Simulation summary

crystal & space group & system & measured & method & remark & result \\
\hline
Ga$_{2}$TeS$_{2}$ & I4$_{1}$md & - & - & an optimally tuned hybrid (PBE-based) & - & optimally tuned short-range exact-exchange fraction 34.8 %; WF spread Ω for the orbital used to tune the hybrid 2.97 Å² \\
NaSr$_{3}$TaO$_{6}$ & R$\bar{3}$c & - & - & DFT (r2SCAN) & - & calculated bandgap energy 4.40 eV \\
W6Fe7 & R-3m & (0001) surface & - & RPBE & - & RPBE E$_{ads}$(H$_{2}$O, molecular) -0.66 eV \\
Rh$_{2}$Al$_{5}$ & P6$_{3}$/mmc & - & - & DFT (r2SCAN) & - & formation energy from the elements -0.80 eV per atom \\
Mg$_{3}$MnTe$_{4}$ & Pmn2$_{1}$ & - & - & r²SCAN+rVV10 & - & maximum local magnetic moment 4.41 Bohr magnetons; μ_0M_s 0.00 T; energy advantage of parallel spin alignment over the best alternative arrangement -1 meV per magnetic atom \\
PbZnB2O5 & C2 & - & - & r²SCAN+rVV10 & - & formation energy from the elements -2.12 eV per atom \\
BaAu$_{4}$Sn$_{12}$(310) slab & Im$\bar{3}$ & - & - & DFT (r2SCAN) & - & work function 4.26 eV \\
ThFe$_{2}$Al & Pmma & - & - & DFT (r2SCAN) & - & net magnetization 0.00 μB per atom \\
FeCo$_{4}$Al & P3m1 & - & - & DFT (r2SCAN) & - & ⟨γ⟩_Wulff 2.42 J/m2; flatness of the crystal's equilibrium form 1.01; elongation of the equilibrium morphology 1; Wulff crystal sphericity 0.95; 5 nm particle formation energy -0.009 eV per atom \\
kesterite Ag$_{2}$ZnSiS$_{4}$ & - & - & Ag2ZnSiS4 (monoclinic, Pc): band gap = 3.28 eV (direct) & hybrid DFT (HSE06) & - & calculated minimum direct energy gap 2.98 eV; calculated fundamental gap including spin–orbit effects 2.82 eV \\
La$_{9}$Ni$_{5}$O$_{19}$ & Fmm2 & neutral O vacancy ($\mathrm{V_{O}}$), oxygen chemical potential at its upper limit & - & DFT (r2SCAN) & - & formation enthalpy 2.77 eV \\
TaFeB(11$\bar{2}$1) slab & P$\bar{6}$2m & - & - & DFT (r2SCAN) & on the FeB side of (11−21), next to Fe and Ta & r2SCAN dissociative adsorption energy of H$_{2}$ (adjacent fragments) -2.06 eV \\